When YFI2 (P6_3/mmc, No. 194) (biaxially strained by +1.5% in the (11-20) plane) is calculated with vdW-DF, the strain energy is 1.732 meV atom⁻¹ and the ⟨σ_∥⟩ (tension positive) is 0.623 GPa.

We ran rigid-ion Morse (force field) on Ba2SrCaO4 (P2/m, No. 10) (+1.8% [100]/[010] shear strain) and found that its strain energy is 0.676 meV atom⁻¹ and its shear stress component is 0.678 GPa.

We ran DFT-PBEsol on LT-TiPtGe (ε_[001] = -1%, uniaxial) and found that its strain energy is 0.716 meV atom⁻¹ and its uniaxial stress (tension positive) is -1.192 GPa.

We ran DFT-PBEsol on SrO2 (C2/c, No. 15) (biaxially strained by -1.5% in the (001) plane) and found that its strain energy is 3.209 meV atom⁻¹ and its ⟨σ_∥⟩ (tension positive) is -2.114 GPa.